In2Ga2N3As [Cm], (010) surface, 3.4 Å film by HSE06 -> CBM depth below vacuum 3.3 eV
RbCuMnTe₂ [F222] by r²SCAN -> volume 29 Å3/atom
(101) Ca₅Mg₄Y surface [P4/mmm], thickness t = 7.6 Å by HSE06 (remark: doubtful: the cells may differ in a second way, such as a distortion that only some of them made, so their differences needn't come from the stated change) -> electron work function 2.9 eV
karrooite (MgTi₂O₅) [Cmcm], selenium-for-magnesium substitution (Se_Mg), on 1 of 6 sublattice sites by r2SCAN+D3(BJ)-ATM -> computed widest band gap in the vicinity of the Fermi level 1.974 eV, computed gap between the highest occupied and lowest unoccupied levels 1.158 eV; vs experimental value: undoped MgTi2O5 (Cmcm): band gap 3.6 eV (298 K)